formula; symmetry; case; theory; remark; lowest optical-branch frequency at the BZ center (negative for an imaginary mode) [1/cm]
ordered AlP0.5As0.5; R3m; -; PET-OMAD-S+D3(BJ) (machine-learned potential); -; 76.46
LiCl; P63mc; -; PBE+D3; -; 71.57
CoNi3Ge2Si2; Pm; -; GGA-PBEsol; -; 125.3
chalcopyrite silver gallium disulfide; -; space group Cc before optimization; GGA-PBEsol; -; 33.85
ordered Sr0.5Ca0.5PbO3; I-42m; in the SrCaSn2O6 lattice; MACE-MPA-0 (machine-learned potential); -; -186.0
BaSrDyTaO6; F-43m; -; SevenNet-0 (machine-learned potential); -; -141.5
Sc4Y3N7; C2/m; -; PET-OMat-S (machine-learned potential); -; 132.7
vacancy-ordered double perovskite Cs2SnCl6; Fm-3m; -2% biaxial strain in the (001) plane; PET-OMAD-S+D3(BJ) (machine-learned potential); -; 54.09
fluorite ceric oxide; -; -; SevenNet-0 (machine-learned potential); -; 226.0
CoPtNi2; Pmm2; -; SevenNet-0 (machine-learned potential); -; 98.79
ZnGeN2 (zinc germanium dinitride); R3m; under 10 GPa pressure; PET-OMat-S (machine-learned potential); -; 117.3
ordered Sn0.5Si0.5O2; P2; -; rigid-ion Morse (force field); -; 23.61
TaRu2Al; P4/mmm; +3.6% [100]/[001] shear strain; GGA-PBE; -; 133.1
ordered Mg0.5Cd0.5Ag; Fm-3m; -; GGA-PBE; -; 85.63
SnGeSi4; Imm2; -2.25% biaxial strain parallel to (001), zero out-of-plane strain; PET-OMat-S (machine-learned potential); -; 70.98
Co3S4 (cobalt(II,III) sulfide); Fd-3m; -; GGA-PBEsol; doubtful; 47.83